Computed values

## hexagonal Ca2NiCuAs2 (space group P-6m2)
DFT-r2SCAN results
N_3d(E_F) of Ca in states/(eV·Ca atom): 0.14
N_3d(E_F) of Ni in states/(eV·Ni atom): 1.07
N_3d(E_F) of Cu in states/(eV·Cu atom): 0.11
N_4s(E_F) of As in states/(eV·As atom): 0.009
N_4p(E_F) of As in states/(eV·As atom): 0.34

## tetragonal Mn3Pd12Ga (space group P4/mmm)
DFT-r2SCAN results
N_3d(E_F) of Mn in states/(eV·Mn atom): 0.24
N_4d(E_F) of Pd in states/(eV·Pd atom): 0.90
N_4s(E_F) of Ga in states/(eV·Ga atom): 0.14
N_4p(E_F) of Ga in states/(eV·Ga atom): 0.24

## cubic HfTiMnFe (space group F-43m)
DFT-r2SCAN results
N_5d(E_F) of Hf in states/(eV·Hf atom): 0.70
N_3d(E_F) of Ti in states/(eV·Ti atom): 0.83
N_3d(E_F) of Mn in states/(eV·Mn atom): 1.00
N_3d(E_F) of Fe in states/(eV·Fe atom): 0.56

## MgRh6Si4 (space group P-6m2)
DFT-r2SCAN results
N_4d(E_F) of Rh in states/(eV·Rh atom): 0.43
N_3p(E_F) of Si in states/(eV·Si atom): 0.14

## hexagonal YZn5 (space group P6/mmm)
DFT-r2SCAN results
N_4d(E_F) of Y in states/(eV·Y atom): 0.83
N_3d(E_F) of Zn in states/(eV·Zn atom): 0.007

## tetragonal Sc4Ir3Ag (space group P4/mmm)
DFT-r2SCAN results
N_3d(E_F) of Sc in states/(eV·Sc atom): 0.30
N_5d(E_F) of Ir in states/(eV·Ir atom): 0.17
N_4d(E_F) of Ag in states/(eV·Ag atom): 0.047

## La3Ni6Rh2Pt (space group R-3m)
DFT-r2SCAN results
N_5d(E_F) of La in states/(eV·La atom): 0.37
N_4f(E_F) of La in states/(eV·La atom): 0.046
N_3d(E_F) of Ni in states/(eV·Ni atom): 0.57
N_4d(E_F) of Rh in states/(eV·Rh atom): 1.05
N_5d(E_F) of Pt in states/(eV·Pt atom): 0.19

## Hf2Cu2Zn (space group P4/mbm)
DFT-r2SCAN results
N_5d(E_F) of Hf in states/(eV·Hf atom): 1.02
N_3d(E_F) of Cu in states/(eV·Cu atom): 0.12
N_3d(E_F) of Zn in states/(eV·Zn atom): 0.013

## tetragonal ZrPd4In3 (space group P4/mmm)
DFT-r2SCAN results
N_4d(E_F) of Zr in states/(eV·Zr atom): 1.07
N_4d(E_F) of Pd in states/(eV·Pd atom): 0.25
N_5s(E_F) of In in states/(eV·In atom): 0.075
N_5p(E_F) of In in states/(eV·In atom): 0.35

## tetragonal In2SbTe (space group P4/mmm)
r2SCAN+rVV10 results
N_5s(E_F) of In in states/(eV·In atom): 0.15
N_5p(E_F) of In in states/(eV·In atom): 0.14
N_5s(E_F) of Sb in states/(eV·Sb atom): 0.021
N_5p(E_F) of Sb in states/(eV·Sb atom): 0.40
N_5s(E_F) of Te in states/(eV·Te atom): 0.015
N_5p(E_F) of Te in states/(eV·Te atom): 0.17

## Ca2Rh2Si (space group C2/c)
DFT-r2SCAN results
N_3d(E_F) of Ca in states/(eV·Ca atom): 0.24
N_4d(E_F) of Rh in states/(eV·Rh atom): 0.44
N_3p(E_F) of Si in states/(eV·Si atom): 0.64

## monoclinic FeCo5Ir6 (space group P2/m)
DFT-r2SCAN results
N_3d(E_F) of Fe in states/(eV·Fe atom): 0.44
N_3d(E_F) of Co in states/(eV·Co atom): 0.82
N_5d(E_F) of Ir in states/(eV·Ir atom): 0.68

## orthorhombic La2Ag5Ga3 (space group Ibam)
DFT-r2SCAN results
N_5d(E_F) of La in states/(eV·La atom): 1.10
N_4f(E_F) of La in states/(eV·La atom): 0.11
N_4d(E_F) of Ag in states/(eV·Ag atom): 0.083
N_4s(E_F) of Ga in states/(eV·Ga atom): 0.052
N_4p(E_F) of Ga in states/(eV·Ga atom): 0.81

## tetragonal BaPd2F11 (space group I4/mcm)
DFT-r2SCAN results
N_5d(E_F) of Ba in states/(eV·Ba atom): 0.022
N_4d(E_F) of Pd in states/(eV·Pd atom): 1.91
N_2p(E_F) of F in states/(eV·F atom): 0.58

## tetragonal LaMg2Rh2 (space group I4/mmm)
DFT-r2SCAN results
N_5d(E_F) of La in states/(eV·La atom): 0.46
N_4f(E_F) of La in states/(eV·La atom): 0.040
N_4d(E_F) of Rh in states/(eV·Rh atom): 0.42

## monoclinic Y2W2Ge2C (space group C2/m)
DFT-r2SCAN results
N_4d(E_F) of Y in states/(eV·Y atom): 0.25
N_5d(E_F) of W in states/(eV·W atom): 0.47
N_4s(E_F) of Ge in states/(eV·Ge atom): 0.010
N_4p(E_F) of Ge in states/(eV·Ge atom): 0.076
N_2p(E_F) of C in states/(eV·C atom): 0.059

## tetragonal Hf2Fe5SiB2 (space group P4/mbm)
DFT-r2SCAN results
N_5d(E_F) of Hf in states/(eV·Hf atom): 0.20
N_3d(E_F) of Fe in states/(eV·Fe atom): 0.65
N_3p(E_F) of Si in states/(eV·Si atom): 0.055
N_2p(E_F) of B in states/(eV·B atom): 0.070

## orthorhombic Mg5AgGa2 (space group Pbam)
DFT-r2SCAN results
N_4d(E_F) of Ag in states/(eV·Ag atom): 0.033
N_4s(E_F) of Ga in states/(eV·Ga atom): 0.072
N_4p(E_F) of Ga in states/(eV·Ga atom): 0.66

## tetragonal Ni2RhZn (space group I4/mmm)
DFT-r2SCAN results
N_3d(E_F) of Ni in states/(eV·Ni atom): 0.61
N_4d(E_F) of Rh in states/(eV·Rh atom): 0.74
N_3d(E_F) of Zn in states/(eV·Zn atom): 0.016

## YSc3Ni8 (space group P3m1)
DFT-r2SCAN results
N_4d(E_F) of Y in states/(eV·Y atom): 0.43
N_3d(E_F) of Sc in states/(eV·Sc atom): 0.47
N_3d(E_F) of Ni in states/(eV·Ni atom): 0.62

## AuSnTe4 (space group P2/m)
r2SCAN+rVV10 results
N_5d(E_F) of Au in states/(eV·Au atom): 0.17
N_5s(E_F) of Sn in states/(eV·Sn atom): 0.21
N_5p(E_F) of Sn in states/(eV·Sn atom): 0.085
N_5s(E_F) of Te in states/(eV·Te atom): 0.019
N_5p(E_F) of Te in states/(eV·Te atom): 0.41

## rhombohedral Ba4PuRu3O12 (space group R-3m)
r2SCAN+U results
N_5d(E_F) of Ba in states/(eV·Ba atom): 0.016
N_6d(E_F) of Pu in states/(eV·Pu atom): 0.031
N_5f(E_F) of Pu in states/(eV·Pu atom): 0.11
N_4d(E_F) of Ru in states/(eV·Ru atom): 0.59
N_2p(E_F) of O in states/(eV·O atom): 0.061

## monoclinic Sc5Ag (space group Cm)
DFT-r2SCAN results
N_3d(E_F) of Sc in states/(eV·Sc atom): 0.65
N_4d(E_F) of Ag in states/(eV·Ag atom): 0.053

## tetragonal Ti2MoSi (space group P4/mmm)
DFT-r2SCAN results
N_3d(E_F) of Ti in states/(eV·Ti atom): 0.48
N_4d(E_F) of Mo in states/(eV·Mo atom): 0.34
N_3p(E_F) of Si in states/(eV·Si atom): 0.028